Computed values

F-43m InP(111)B on P63/mmc YSF(0001) was studied in r2SCAN+rVV10 with HSE06 band edges, where its VBO (InP − YSF) equals 1.98 eV and its CBO (InP − YSF) equals -0.174 eV.

Within r2SCAN, Hf(CN2)2 in Pbcn is found to have a formation energy of -0.6 eV/atom.

MgZr3N in Pm-3m, cubic (partner: Mg(0001)) was studied in r2SCAN+rVV10, where its r2SCAN+rVV10 work of adhesion Wad with Mg(0001) equals 2.56 J m⁻² and its wetting ratio with the magnesium (0001) surface calculated using r2SCAN with the rVV10 van der Waals correction equals 1.81.

Pt3Si on an a-Al2O3 substrate was studied in r2SCAN (remark: a learned potential made the glass), where its separated-electrode WF equals 5.14 eV and its work of adhesion Wad for rigid separation equals 1.32 J m⁻².

Within r2SCAN+rVV10, SrS(100) on RbYS2(10-14) is found to have a work of separation per unit area of 1.01 J m⁻², a shortest film–substrate distance of 2.84 Å and an interface dipole barrier of -0.167 eV.

SmSI(0001) grown on TiO2(101) [P42/mnm] was studied in r2SCAN+rVV10 with HSE06 band edges (remark: 4f levels left out), where its VBO (SmSI − TiO2) equals 0.768 eV and its CBO (SmSI − TiO2) equals 0.570 eV.

Within r2SCAN+rVV10, TaO2(101) on SnSe(100) [Pnma], fit 2 is found to have a shortest film–substrate distance of 2.48 Å and an interface dipole barrier of -0.00654 eV.

CsK2YNb2O8 in P-3, trigonal was studied in QSGW, where its minimum direct band gap (QSGW) equals 8.62 eV.

Within r2SCAN+rVV10, CaS(100) on GaP(110) is found to have a work of separation per unit area of 0.340 J m⁻², a shortest film–substrate distance of 2.48 Å and an interface dipole barrier of -1.23 eV.

P-3m1 Ni2In3(0001) on P63/mmc BN(0001) was studied in r2SCAN+rVV10, where its shortest film–substrate distance equals 3.39 Å and its interface dipole barrier equals 0.637 eV.

P4/nmm CaHBr(001) on Cmc21 Bi2SiO5(100) was studied in r2SCAN+rVV10 with HSE06 band edges, where its VBO (CaHBr − Bi2SiO5) equals 0.308 eV and its CBO (CaHBr − Bi2SiO5) equals 1.72 eV.

Within r2SCAN+rVV10, cubic ZnS(100) on CaGeN2(001) is found to have a work of separation per unit area of 2.70 J m⁻², a shortest film–substrate distance of 1.97 Å and an interface dipole barrier of 3.06 eV.

Within r2SCAN+rVV10, NiAl(110) on BaZrO3(100) (remark: this method failed a lab check: work of separation) is found to have a work of separation per unit area of 1.49 J m⁻².

Within r2SCAN+rVV10 with HSE06 band edges, P-3m1 La2O3(0001) on P63/mmc InSe(0001) is found to have a VBO (La2O3 − InSe) of -0.315 eV and a CBO (La2O3 − InSe) of 3.84 eV.

Within r2SCAN+rVV10, Mo(100) on AlGaN2(010) [wurtzite (10-10)] is found to have a shortest film–substrate distance of 2.12 Å and an interface dipole barrier of -0.0877 eV.

Within r2SCAN+rVV10 with HSE06 band edges, MgF2(100) grown on GeSe(100) is found to have a VBO (MgF2 − GeSe) of -6.60 eV and a CBO (MgF2 − GeSe) of 1.70 eV.